Computed values

formula	symmetry	system	theory	remark	highest optical phonon frequency at Γ [1/cm]
Cu2In	Cmcm	at 8 GPa	hybrid DFT (HSE06)	without LO-TO splitting	222
GaAlO3	R3m	at 2 GPa	r2SCAN+D3(BJ)	without LO-TO splitting	796
tetragonal perovskite BaPbO3	-	-2% biaxial strain in the (100) plane	MACE-MPA-0 (machine-learned potential)	without LO-TO splitting	627
CuAl	Pm-3m	+2.4% biaxial strain in the (001) plane	DFT (LDA)	without LO-TO splitting	261
BeZnGeSiAs4	I-4	-	hybrid DFT (HSE06)	without LO-TO splitting	512
Mg2TiGeO6	C2/m	on the lattice of Mg2SiGeO6	DFT (r2SCAN)	without LO-TO splitting	833
δ′-Ti2N	I4_1/amd	+1% biaxial strain in the (001) plane	hybrid DFT (HSE06)	without LO-TO splitting	659
IrPtAl2	Cmmm	-	N12	without LO-TO splitting	317
Sc3Li2Zn	P4/mmm	-	DFT (r2SCAN)	without LO-TO splitting	371
Ta2V3Ni	R-3m	-	MACE-MPA-0 (machine-learned potential)	without LO-TO splitting	239
CuPbAsO4	P-1	-0.75% biaxial strain in the (001) plane	DFT (r2SCAN)	without LO-TO splitting	826
InGaNBi	P3m1	-	HSE12s	without LO-TO splitting	600
Sr2ZrTiO6	C2/m	-	r2SCAN+D3(BJ)-ATM	without LO-TO splitting	824
Mg3HgZn2Te6	P3m1	-	PET-OMat-S+D3(BJ) (machine-learned potential)	without LO-TO splitting	287
LuIr2Al3	P6/mmm	-	DFT-PBEsol	without LO-TO splitting	513
Li2HfCl6	P-31m	-	r2SCAN+D3(BJ)	without LO-TO splitting	333